DFT results

HISS predicts that a (010)-oriented InAgMg2Se4 surface (Cm) (film thickness 6.4 Å) has an E_vac − E_CBM of 4.0 eV.
HISS gives the (11-20) surface of GaAl3P3As (P3m1) (9.7 Å film) an E_vac − E_CBM of 3.7 eV.
r²SCAN+D3(BJ) predicts that a 2D sheet of GaInSTe (P-3m1) (2 layers thick) has an E_vac − E_CBM of 4.4 eV.
LDA gives a (100)-oriented Cd3Mg2Se2Te3 surface (Imm2) (film thickness 4.5 Å) an E_vac − E_CBM of 3.7 eV.